With r2SCAN with HSE06 band edges, we obtain for a selenium antisite on the sulfur site (SeS) in Mg6Se5S (space group C2/m) (in the growth environment that most promotes this defect) a formation energy with Fermi level at valence band top (charge +2) of 0.56 eV and a formation energy with Fermi level at valence band top (charge 0) of -0.05 eV.
Calculations on nitrogen replacing oxygen (NO) in Zn2Ti3O8 (space group P4_332) (8c position, (x, y, z) = (0.39, 0.39, 0.39), growth chemical potentials minimizing the defect's E_form) with r2SCAN with HSE06 band edges (remark: further charges may be stable) yield a formation energy with Fermi level at valence band top (charge +3) of -2.29 eV, a formation energy with Fermi level at valence band top (charge +2) of -0.81 eV, a formation energy with Fermi level at valence band top (charge +1) of 1.00 eV, a formation energy with Fermi level at valence band top (charge 0) of 2.88 eV and a formation energy with Fermi level at valence band top (charge -1) of 4.40 eV.
With r2SCAN with HSE06 band edges, we obtain for a native lithium interstitial (Li_i) in Li5TlO4 (space group P4_2/nmc) (in the growth environment that most promotes this defect) (remark: further charges may be stable) a formation energy with Fermi level at valence band top (charge +1) of -1.72 eV.
With r2SCAN with HSE06 band edges, we obtain for interstitial Mg in ZnInGaO4 (space group R3m) (in the growth that favours it most) (remark: further charges may be stable) a formation energy with Fermi level at valence band top (charge +2) of -3.08 eV, a formation energy with Fermi level at valence band top (charge +1) of -0.18 eV and a formation energy with Fermi level at valence band top (charge 0) of 2.80 eV.